r2SCAN+rVV10 predicts that a polar o-phase (Pca21) Hf$_{0.5}$Zr$_{0.5}$O$_2$ (100) film with 4 layers of metal ions and vacuum on both sides (polar axis c, Hf and Zr in alternate planes, with 2 × (O replaced by 2 F) on each face per 26 Å² cell) (remark: not checked against measurements; the bare film is only metastable) has a substitution energy per O replaced with 2 F, relative to the clean slab, with HF as reactant and H$_2$O as by-product (negative if exothermic) of -2.323 eV and a change in ionization potential relative to the bare film (from the bulk VBM, averaged over both surfaces) of 1.62 eV.